Calculated properties

Within HISS, oxygen vacancy with 2 incorporated hydrogen atoms near the interface of amorphous Al$_2$O$_3$ on amorphous InGa$_3$Zn$_2$O$_8$ (4.9 Å into the a-InGa$_3$Zn$_2$O$_8$ from interface 1) (remark: one site in one model; the glass itself may hold the carrier; the passivant doesn't stay bonded at the defect; includes a wider rearrangement of the stack; an unsure charge correction; the same calculation in HSE06 missed its lab check) is found to have a transition level above valence band of amorphous InGa3Zn2O8 (+3/+2) of 3.35 eV.
Within DFT-r2SCAN, V_O near the a-HfO$_2$/a-InGa$_3$Zn$_2$O$_8$ interface (5.0 Å deep in the a-InGa$_3$Zn$_2$O$_8$ layer measured from interface 1, bonded to 2 Ga and 1 Zn) (remark: one site in one model; one charge is only metastable; the glass itself may hold the carrier; includes a wider rearrangement of the stack; a lower structure may be missing; the same calculation in HSE06 missed its lab check) is found to have a transition level above valence band of amorphous InGa3Zn2O8 (+2/0) of 2.59 eV.